{"compound": "gallium monoarsenide", "system": "(111) plane strained biaxially by -3%", "method": "PBEsol", "remark": "doubtful", "ε_zz (z normal to the (111) plane) [%]": 1.434}